First-principles data

Calculations on rhombohedral MnTeS (space group R-3m, rhombohedral) with r²SCAN+rVV10 yield an E_form of -0.57 eV/atom.

With r²SCAN+rVV10, we obtain for monoclinic C13H14N2O3 (space group P21, monoclinic) an E_form of -0.19 eV/atom.

With DFT-r2SCAN, we obtain for tetragonal Ta4GeP (space group P4/mcc, tetragonal) an E_form of -0.52 eV/atom.

Calculations on Na2CrNpO6 (space group P21/c) with r²SCAN+U yield an E_form of -2.36 eV/atom.

With r²SCAN+rVV10, we obtain for rhombohedral Ca3SbP (space group R3c, rhombohedral) an E_form of -1.25 eV/atom.

With DFT-r2SCAN, we obtain for rhombohedral CsCuF6 (space group R-3m, rhombohedral) an E_form of -1.65 eV/atom.

Calculations on monoclinic YAuSi2 (space group P21/m, monoclinic) with DFT-r2SCAN yield an E_form of -0.60 eV/atom.

Calculations on tetragonal MgHf4Ru5 (space group P4/mmm, tetragonal) with DFT-r2SCAN yield an E_form of -0.70 eV/atom.